DFT results

monoclinic HfO2, osmium incorporated on the hafnium sublattice, M_tot = 1 μ_B at q = +3, M_tot = 2 μ_B at q = +2
functional: HISS + one-dimensional multiphonon theory with HSE06 coupling
remark: the host also self-traps holes; the repulsion is overstated; such values missed their lab check badly, and real capture can be far faster
direct multiphonon capture cross-section at 300 K (hole capture at charge +2): 2.1e-23 cm²

In-Ga-O in the amorphous phase (In:Ga at. ratio 3:1), H atom (of a hydroxyl; nearest O at 0.969 and 2.38 Å; its O has Ga at 1.92 Å (which has 4 O), Ga at 2.22 Å (5 O), In at 2.47 Å (4 O)) at interstitial H (charge -1; as a hydroxyl; nearest metals Ga at 2.4 Å, Ga at 2.5 Å, In at 2.7 Å, Ga at 2.8 Å and In at 3.0 Å)
functional: r2SCAN
remark: such values missed their lab check, which had only other elements; a learned potential made the glass; it may ionize in a larger cell; metals trap two of the electrons, and in HSE06 such forms are almost never as stable as charge +1; includes a lasting rearrangement of the glass
quadrupole coupling C_Q of ²H: 0.295 MHz
field-gradient asymmetry η: 0.01